Within GGA-PBEsol, NaLaHf2O6 in I-42m (+1% uniaxial strain along [001]) is found to have an a-axis length of 5.618 angstrom, a c of 8.319 angstrom, a theoretical density of 7.779 g/cm3, an average nearest-neighbor distance ⟨dNN⟩ of 2.160 angstrom, a minimum distance from O to its nearest neighbors of 2.059 angstrom and a maximum distance from O to its first-shell neighbors of 2.080 angstrom.